Computed values

r2SCAN + SOC predicts that Ba$_3$SeO$_6$ [R$\bar{3}$] has a SOC-induced valence-band spin splitting of 0.00 meV, a valence-band spin-splitting coefficient α of 0.00 eV Å, a conduction-band spin splitting Δ$_c$ of 0.00 meV and a CB spin-splitting coefficient α of 0.00 eV Å.